| compound | space group | functional | reflectance (450 nm) [%] | reflectance (550 nm) [%] | reflectance (633 nm) [%] | reflectance (650 nm) [%] |
|---|---|---|---|---|---|---|
| Ti₃O | Cmmm, #65 | r2SCAN meta-GGA | 55 | 58 | 57 | 58 |